First-principles data

According to HSE06, L10 AuCu (P4/mmm, tetragonal) (-2% strain applied along the [100] axis) (remark: doubtful) has an energy relative to the unstrained cell of 3.699 meV/atom.

At the MACE-MPA-0 (machine-learned potential) level, LaNiAl4Ge2 (R-3m) (-1% biaxial strain in the (0001) plane) shows a lowest optical phonon at the zone centre (negative if imaginary) of 71.56 cm⁻¹.

According to GW (G0W0@PBEsol), Ba2HfO4 (I4/mmm) has a calculated smallest direct gap of 4.893 eV.

At the PBEsol level, ordered K₀.₅Na₀.₅CuTe₀.₅Se₀.₅ (C2/m, monoclinic) shows a formation energy of -0.56 eV per atom.

At the HSE06 level, Zr₃SSeTe₄ (P3m1, trigonal) shows a calculated band gap of 0.00 eV.

At the PET-OMat-S (machine-learned potential) level, Ta2Pd (I4/mmm) (remark: doubtful: the cell is unstable against strain in DFT) shows an elastic constant C11 of 282.4 GPa, an elastic constant C12 of 120.3 GPa, an elastic constant C13 of 153.3 GPa, an elastic constant C33 of 269.1 GPa and an elastic constant C44 of 52.35 GPa.

According to mBEEF, Ba₂AgAu₄Bi₃ (P4̄m2, tetragonal) (remark: doubtful: it includes the strain energy of another functional's geometry) has a formation energy of -0.63 eV per atom.

According to PBEsol, ordered ZnIn₁.₅Ga₀.₅O₄ (R3̄m, rhombohedral) has an electron effective mass of 0.19 electron masses.

At the r2SCAN level, InAlSb2 (R3m) (+1.6% uniaxial strain along [11-20], other dimensions held) shows a lowest optical phonon at the zone centre (negative if imaginary) of 31.44 cm⁻¹.

According to r2SCAN, Zr₂Cd₃ (P4/nmm, tetragonal) (at the lattice parameters of Zr₂Au₃) has a mean distance to the nearest neighbour of 2.919 Å and a mean distance from the Cd site to its first shell of neighbours of 3.024 Å.

According to PET-OMat-S (machine-learned potential), GeC (R-3m) (+1.5% biaxial strain in the (10-10) plane) has an energy relative to the unstrained cell of 6.540 meV/atom and a mean in-plane stress, positive in tension of 5.348 GPa.

According to PET-OMat-S (machine-learned potential), ordered Cd₀.₂Mg₀.₈S₀.₂Se₀.₈ (I4̄m2, tetragonal) has a formation energy of -1.15 eV per atom.